DFT results

RuCpEt(CO)2 adsorbed on Si(100)-(2×1), with one Cl on each dimer atom, molecularly adsorbed at 0.85 per nm² by r2SCAN+rVV10 (remark: not checked against measurements) → adsorption energy (negative if bound) -0.50 eV
GaMe3 adsorbed on α-quartz SiO2(0001) with 9.7 geminal silanols per nm², molecularly adsorbed at 0.70 per nm² by ωB97M-V//r2SCAN+rVV10 (remark: the same calculation in r2SCAN+rVV10 missed its lab check) → adsorption energy (negative if bound) -0.68 eV
acetylacetone (enol) adsorbed on hydroxylated monoclinic HfO2(-111), with 2.3 terminal OH and 2.3 bridging OH per nm², coverage 0.76 per nm², intact by r2SCAN+rVV10 (remark: not checked against measurements; at best metastable, as a reacted form is lower in r2SCAN+rVV10; a bond of the surface opens) → adsorption energy (negative if bound) -1.52 eV
HBr adsorbed at the a-Al₂O₃ surface with an F density of 7.2 per nm², molecularly adsorbed at 0.90 per nm² by RPBE-D3//r2SCAN+rVV10 (remark: not checked against measurements; one small patch, and a learned potential made the glass; the surface is metastable, as it has a lower form; a bond of the surface opens) → adsorption energy (negative if bound) -0.59 eV